* 1T-platinum disulphide, Ru atom occupying a Pt lattice site (Ru_Pt), 1 in 9: rVV10 (remark: doubtful) total magnetization of the cell 0.347 μ_B, maximum local spin moment 0.177 μ_B